compound & symmetry & system & functional & remark & density of electronic states g(E) within roughly 0.2 eV on either side of the Fermi level [states/eV per atom] \\
\hline
N2 Nb1 Ti1(001) surface & I4₁/amd & 10.7 Å film & DFT (LDA) & - & 0.495 \\
Au1 Sn1 & - & (101̄0) surface slab, about 8 Å thick, with Cu for the outermost Sn & DFT-PBE & - & 0.298 \\
Nb2CS2 & R-3m & sheet, 2 layers & r2SCAN+D3(BJ) & - & 0.310 \\
ordered Si₁.₅Ge₀.₅C & I4̄m2 & - & PBE+D3(BJ) & - & 0.196 \\
Ge1 Pd1 Pt1 Si1(010) surface & Pmc2₁ & 18.3 Å film & MS2 & - & 0.341 \\
α-Ti₂O₃ & - & - & DFT-PBE & doubtful & 0.407 \\
Mo1 Ta1(100) surface & Cmmm & 11.2 Å film & DFT-PBEsol & - & 1.156 \\
LaNi2As2 & P4/nmm & (100) surface, 6.4 Å film & DFT-PBE & - & 0.689 \\